Simulation summary

Task: estimate the DFT (PBEsol) result for Lu₂AuZn (space group Pm, monoclinic) (in the Y₂AuZn lattice).
Answer: electronic DOS in a window of about ±0.2 eV centered on the Fermi energy 0.661 states/eV per atom, Fermi-surface average of vF 3.549 10⁵ m/s, Drude plasma energy ħω_p averaged over directions 3.607 eV and direction-averaged ρλ 16.60 10⁻¹⁶ Ω m²

Q: What does rMS-RPBEl give for InAl₃N₂As₂ (space group P3m1, trigonal)?
A: The electronic DOS in a window of about ±0.2 eV centered on the Fermi energy is 0.095 states/eV per atom.

Task: estimate the optB88-vdW result for Na2RuBr6 (space group R-3).
Answer: electronic DOS in a window of about ±0.2 eV centered on the Fermi energy 0.604 states/eV per atom, near-EF spin polarization -98.92 % and maximum local spin moment 1.343 Bohr magnetons

Task: estimate the DFT (PBEsol) result for Ti₂MoAlN₂ (space group Imm2, orthorhombic) (under 16 GPa pressure).
Answer: electronic DOS in a window of about ±0.2 eV centered on the Fermi energy 0.606 states/eV per atom

Task: estimate the v2-sregTM result for InBiO2 (space group P63/mmc).
Answer: electronic DOS in a window of about ±0.2 eV centered on the Fermi energy 0.141 states/eV per atom

Q: What does DFT (LDA) give for TiP-type MoC?
A: The electronic DOS in a window of about ±0.2 eV centered on the Fermi energy is 0.348 states/eV per atom.

Task: estimate the WC result for NiSi (space group Pmmn, orthorhombic) (applied [001]–[010] shear of +1.12%).
Answer: electronic DOS in a window of about ±0.2 eV centered on the Fermi energy 0.278 states/eV per atom and Fermi-surface average of vF 5.780 10⁵ m/s

Task: estimate the DFT (PBEsol) result for Ni₂In₃ (space group P3̄m1, trigonal) ((112̄0) plane strained biaxially by +2%).
Answer: electronic DOS in a window of about ±0.2 eV centered on the Fermi energy 0.333 states/eV per atom and mean in-plane normal stress in the tension-positive convention 3.483 GPa

Task: estimate the hybrid DFT (HSE06) result for LaNiAl₂ (space group Cmcm, orthorhombic).
Answer: electronic DOS in a window of about ±0.2 eV centered on the Fermi energy 0.414 states/eV per atom

Q: What does rev-vdW-DF2 give for Hf₂ZrSe₄Te₂ (space group P3m1, trigonal) (under 2 GPa pressure)?
A: The electronic DOS in a window of about ±0.2 eV centered on the Fermi energy is 0.248 states/eV per atom.

Q: What does DFT (r2SCAN) give for MoRh (space group P21/m)?
A: The electronic DOS in a window of about ±0.2 eV centered on the Fermi energy is 0.757 states/eV per atom, the Fermi-surface average of vF is 5.248 10⁵ m/s, the Drude plasma energy ħω_p averaged over directions is 7.061 eV and the direction-averaged ρλ is 6.305 10⁻¹⁶ Ω m².

Task: estimate the rSCAN result for CaLiIn5 (space group P4/mmm).
Answer: electronic DOS in a window of about ±0.2 eV centered on the Fermi energy 0.450 states/eV per atom

Q: What does vdW-DF-cx give for CoPdGe₄ (space group R3̄m, rhombohedral)?
A: The electronic DOS in a window of about ±0.2 eV centered on the Fermi energy is 0.370 states/eV per atom.

Task: estimate the optB88-vdW result for ZrMo5 (space group Cmmm).
Answer: electronic DOS in a window of about ±0.2 eV centered on the Fermi energy 0.516 states/eV per atom

Q: What does DFT (r2SCAN) give for Ca3AlO (space group Pm-3m) (+1% uniaxial strain along [110], other dimensions held)?
A: The electronic DOS in a window of about ±0.2 eV centered on the Fermi energy is 0.636 states/eV per atom, the ΔE vs. the undeformed cell is 0.758 meV atom⁻¹ and the tension-positive uniaxial stress is 1.094 GPa.

Q: What does hybrid DFT (HSE06) give for Ca2AuCu (space group P4/mmm)?
A: The electronic DOS in a window of about ±0.2 eV centered on the Fermi energy is 0.695 states/eV per atom and the Fermi-surface average of vF is 5.910 10⁵ m/s.

Q: What does rVV10 give for SnTe₂ (space group R3̄m, rhombohedral) (remark: doubtful: it relaxed to a cell whose proportions differ from the given one's by over 8%)?
A: The electronic DOS in a window of about ±0.2 eV centered on the Fermi energy is 0.686 states/eV per atom.

Task: estimate the HSE12s result for RuRhGaGe (space group F4̄3m, cubic) (in the RuCoGaGe lattice).
Answer: electronic DOS in a window of about ±0.2 eV centered on the Fermi energy 0.136 states/eV per atom

Q: What does MS-PBEl give for Hf4CuZnN2 (space group P-6m2) (on the lattice of Hf4AuZnN2)?
A: The electronic DOS in a window of about ±0.2 eV centered on the Fermi energy is 0.581 states/eV per atom.

Task: estimate the OFR2 result for RuSi2 (space group I4/mcm) (on the lattice of CoSi2).
Answer: electronic DOS in a window of about ±0.2 eV centered on the Fermi energy 0.581 states/eV per atom

Q: What does LDA+SOC give for ZrAuInSn (space group Pmmm, orthorhombic)?
A: The electronic DOS in a window of about ±0.2 eV centered on the Fermi energy is 0.428 states/eV per atom and the Fermi-surface average of vF is 5.730 10⁵ m/s.

Q: What does WC give for NiAuIn₂ (space group P4/mmm, tetragonal) (under 10 GPa pressure)?
A: The electronic DOS in a window of about ±0.2 eV centered on the Fermi energy is 0.285 states/eV per atom and the Fermi-surface average of vF is 9.903 10⁵ m/s.

Task: estimate the optB86b-vdW result for Au₂Ni₄In₂BC (space group I4/mmm, tetragonal).
Answer: electronic DOS in a window of about ±0.2 eV centered on the Fermi energy 0.416 states/eV per atom

Q: What does MS2 give for Ti₂Al₃ (space group Fdd2, orthorhombic)?
A: The electronic DOS in a window of about ±0.2 eV centered on the Fermi energy is 0.548 states/eV per atom.